DFT results

Compound; System; Method; Remark; Result
Si2H6* on Si-terminated CoSi2(111) at a preadsorbed Cp coverage of 4.0 nm⁻²; periodic surface cell of 1.49 square nanometres; optB88-vdW//rev-vdW-DF2; "the same calculation in rev-vdW-DF2 missed its lab check on clean surfaces; the layer has a lower arrangement that the search missed"; adsorption energy (negative if bound) -0.54 eV
Ru(acac)2(CO)2 adsorbed on Ru(10-15) precovered with 4.1 CH3 per nm²; 1.69 nm² cell, acac: acetylacetonate; rev-vdW-DF2; this method missed its lab check on clean surfaces; adsorption energy (negative if bound) -2.61 eV
SiH3Cl on Si-terminated tetragonal MoSi2(112) with 5.6 preadsorbed I atoms per nm²; periodic surface cell of 1.24 square nanometres; optB88-vdW//rev-vdW-DF2; "the same calculation in rev-vdW-DF2 missed its lab check on clean surfaces; the surface itself rearranges"; "adsorption energy (negative if bound) -0.29 eV; change in adsorption energy from the clean surface (positive if weaker) 0.11 eV"
IrF6/IrSi(011) (b < a < c setting, Si-terminated) with 7.6 Si/nm² preadsorbed; periodic surface cell of 1.57 square nanometres; RPBE//rev-vdW-DF2; "the same calculation in rev-vdW-DF2 missed its lab check on clean surfaces; the surface itself rearranges; an adsorbed state may be short-lived; it may split as it lands"; adsorption energy (negative if bound) -4.65 eV